Calculated properties

Crystal & Case & Method & Remark & Activation barrier relative to the adsorbed state [eV] & Energy of the TS referenced to the separated reactants [eV] & E_TS − E_products(ads) [eV] \\
\hline
α-cristobalite SiO2(101) with 4.9 single silanols per nm² & etch step (*O)3Si(OH) + HBr(g) → (*O)3SiBr + H2O(g) (HBr replacing OH), 1.63 nm² cell & r2SCAN+rVV10 & this method missed its lab check on barriers & 1.01 & 0.61 & 0.85 \\